Calculated properties

Q: What does r2SCAN meta-GGA give for intermetallic Pd3Cu3Zn2Al4(11-20) surface [P-3m1, No. 164]?
A: The electron work function is 4.8 eV.

Q: What does r2SCAN+rVV10 give for the (201) surface of KPtGa6 [P4/mmm]?
A: The electron work function is 3.6 eV.

Task: estimate the r2SCAN meta-GGA result for a (0001) slab of titanium tin carbide (Ti6Sn2C5) [P-3m1, No. 164].
Answer: electron work function 4.9 eV

Q: What does r2SCAN meta-GGA give for a (11-20) slab of barium silver silicide (Ba4Ag3Si20) [R3c, No. 161]?
A: The electron work function is 3.5 eV.